Compound	Symmetry	Case	Method	Remark	Result
tetragonal intermetallic HfCo₂Ag	P4/mmm, tetragonal	-	r2SCAN+rVV10	-	density of states within about 0.2 eV of the Fermi level 0.340 states/eV per atom; mean Fermi velocity 3.430 10⁵ m/s; spin polarisation near the Fermi level -82.92 %; largest spin moment on one atom 0.782 μB
monoclinic TiSnS₂Se₂	Pm, monoclinic	pressure: 2 GPa	rVV10	-	density of states within about 0.2 eV of the Fermi level 0.283 states/eV per atom
tetragonal YIr₂B₂C	I4/mmm, tetragonal	-	MS2	-	density of states within about 0.2 eV of the Fermi level 0.326 states/eV per atom
tetragonal NaLiCuPS₄	I4̄, tetragonal	-	GGA-PBEsol	-	elastic constant C44 24.58 GPa; highest zone-centre vibration of the computed cell 515.5 cm⁻¹; Poisson's ratio (Hill average) 0.343; longitudinal speed of sound in a polycrystal 4.772 km/s; transverse speed of sound in a polycrystal 2.334 km/s; elastic Debye temperature 291.7 K
tetragonal Mg₂CdZnSe₄ (magnesium cadmium zinc selenide)	P4̄m2, tetragonal	-	r2SCANh	-	calculated smallest direct gap 2.771 eV
orthorhombic NaAuS₂ (sodium gold sulfide)	Pmmm, orthorhombic	-	r²SCAN	-	calculated band gap 0.0 eV
rhombohedral Cd₅S₃Te₂	R3m, rhombohedral	-	GGA-PBEsol	-	volume 28 Å³/atom
Zr4GaGeC2	P-6m2	-	r²SCAN	-	formation energy -0.9 eV/atom
tetragonal Ag₅InF₈ (silver indium fluoride)	I4̄, tetragonal	-	SevenNet-0 (machine-learned potential)	-	shear modulus (Hill average) 7.27 GPa; Young's modulus (Hill average) 20.97 GPa; elastic constant C11 71.10 GPa; elastic constant C12 50.66 GPa; elastic constant C13 55.63 GPa; elastic constant C33 88.55 GPa
Mg2CdO3	P-3m1	-	HSE12	-	calculated smallest direct gap 4.322 eV
tetragonal Au₃SbSe₄	I4̄2m, tetragonal	-	r2SCAN+SOC	-	volume 27 Å³/atom
K2NiF4-type Rb₂ZnF₄	-	-	PET-MAD-S 1.6 (machine-learned potential)	-	mean lattice thermal conductivity at 300 K 2.090 W/(m K); lattice thermal conductivity across the c axis at 300 K 2.403 W/(m K); lattice thermal conductivity along the c axis at 300 K 1.462 W/(m K); mean lattice thermal conductivity at 300 K with a single isotope of each element 2.094 W/(m K)
monoclinic Zr₄Sc₂C₃ (zirconium scandium carbide)	C2/m, monoclinic	-	r²SCAN	without LO-TO splitting	highest zone-center phonon frequency 569 cm-1
tetragonal intermetallic Mn₂Ni₃Ag	P4/mmm, tetragonal	-	vdW-DF-cx	doubtful: it includes the strain energy of another functional's geometry	formation energy 0.1 eV/atom
monoclinic intermetallic Ta₂Nb₂Pt	Cm, monoclinic	uniaxially strained by +2.4% along [010]	r²SCAN	-	density of states within about 0.2 eV of the Fermi level 0.759 states/eV per atom; energy relative to the unstrained cell 5.083 meV/atom; uniaxial stress, positive in tension 3.817 GPa
trigonal AgCuF₆ (silver copper fluoride)	P312, trigonal	-	GGA-PBEsol	-	lowest optical phonon at the zone centre (negative if imaginary) 132.5 cm⁻¹